First-principles data

Formula  Symmetry  System  Functional  Result
AsSbI6  R3, #146  isolated sheet, 1L  HSE06@PBE  calculated energy gap 2.69 eV
TiSi (titanium monosilicide)  Cmmm, #65  (010) surface, 4.1 Å thick film  r2SCAN  D(E) averaged from about 0.2 eV below to about 0.2 eV above EF 0.405 states/eV per atom